Simulation summary

r2SCAN run on rhombohedral Ta3WB3 (space group R3m), P = 3 GPa finished: ΔV/V = -1.183 %
r2SCAN run on tetragonal Ta4Re (space group I4/m), P = 5 GPa finished: ΔV/V = -2.040 %
HSE06+D3 run on orthorhombic CS2 (carbon bisulfide) (space group Cmce), P = 1 GPa finished: ΔV/V = -15.29 %
r2SCAN run on V6Ni3Pt (space group Amm2), at 12 GPa finished: ΔV/V = -4.708 %
HSE06+D3 run on orthorhombic CO2 (carbon dioxide) (space group Pbcn), P = 1.5 GPa (remark: doubtful: two programs disagree under rVV10) finished: ΔV/V = -12.76 %
r2SCAN+D3(BJ) run on C5H8N4O4 (space group Cc), at 2 GPa finished: ΔV/V = -7.675 %
HSE06+D3 run on tetragonal CSe2 (carbon diselenide) (space group P42/mnm), P = 0.5 GPa finished: ΔV/V = -11.92 %
r2SCAN run on rosiaite-type NiSb2O6 (space group P-31m), at 4.5 GPa finished: ΔV/V = -2.925 %
HSE06+D3 run on trigonal S (elemental sulfur) (space group P3221), P = 1.5 GPa finished: ΔV/V = -14.06 %
r2SCAN run on tetragonal Pt3Ni3GeSi2 (space group I-4m2), P = 2 GPa finished: ΔV/V = -1.004 %
r2SCAN+rVV10 run on rhombohedral graphite (C) (space group R-3m), at 2 GPa finished: ΔV/V = -4.050 %
r2SCAN run on hexagonal HfMoN2 (space group P-6m2), P = 8 GPa finished: ΔV/V = -2.590 %
HSE06+D3 run on trigonal Mg2Al2Se5 (space group P-3m1), P = 3 GPa finished: ΔV/V = -6.451 %
r2SCAN+rVV10 run on trigonal TiSnPtSe6 (space group P312), P = 2 GPa finished: ΔV/V = -5.825 %
r2SCAN run on tetragonal MoZrTi2O8 (space group P422), P = 1.5 GPa finished: ΔV/V = -0.631 %
r2SCAN run on tetragonal Ti5Co3 (space group P4/mmm), P = 12 GPa finished: ΔV/V = -7.067 %
r2SCAN run on rhombohedral MgCdZn5O7 (space group R3m), P = 2.5 GPa finished: ΔV/V = -1.740 %
r2SCAN run on rhombohedral Hf3Zr3N2 (space group R32), P = 6 GPa finished: ΔV/V = -3.639 %
HSE06 run on tetragonal Cs2NaSbO4 (space group I-4), P = 2 GPa finished: ΔV/V = -5.933 %
r2SCAN run on tetragonal La2Pd2Tl (space group P4/mbm), P = 3 GPa finished: ΔV/V = -3.647 %
r2SCAN run on rhombohedral Pb2Sn2MgS5 (space group R3m), P = 2 GPa finished: ΔV/V = -3.028 %
r2SCAN run on rhombohedral SnSi6C2Ge5 (space group R3m), P = 6 GPa finished: ΔV/V = -5.501 %
r2SCAN+rVV10 run on Ni2AsI (space group R3m), at 1.5 GPa finished: ΔV/V = -3.396 %
r2SCAN run on trigonal CaMgCo2Si2 (space group P-3m1), P = 3 GPa finished: ΔV/V = -3.137 %